According to r²SCAN, the (10-1) facet of niobium diphosphide (space group C2/m, #12) (top layer P, then P and Nb) has a tensile surface stress averaged over directions of 1.7 N/m.
According to HSE, C substituting for O next to Ge substituting for Ga in β-gallium oxide (space group C2/m, #12) (remark: the host may rearrange around C_O–Ge_Ga(+7); C_O–Ge_Ga(+7) may not be converged) has a net spin moment (charge +7) of 0 μB.
According to r2SCAN with HSE06 band edges, F substituting for O in hafnium silicate (space group I4_1/amd, #141) (Δμ at the growth limit of lowest defect ΔHf) has a formation energy with Fermi level in mid gap of 0.33 eV.
At the r2SCAN+rVV10 with HSE06 band edges level, Fe on Nb's site in Rb2AgNbS4 (space group Fddd) shows a zero phonon line (electron capture at charge 0) of 1.63 eV, a relaxation energy (electron capture at charge 0) of 0.46 eV, a mean phonon energy (electron capture at charge 0) of 38 meV, a lower bound on the Huang Rhys factor (electron capture at charge 0) of 12.2, a classical barrier to nonradiative capture (electron capture at charge 0) of 0.74 eV and an emission peak if radiative (electron capture at charge 0) of 1.17 eV.